Calculated properties

| formula | symmetry | theory | remark | mixing energy relative to MgAuF3 and MgCuF3 in the Pm-3m structure [meV/atom] |
|---|---|---|---|---|
| Mg2CuAuF6 | Fm-3m | r²SCAN | doubtful: the cell and its end members may not have kept one structure | 3.471 |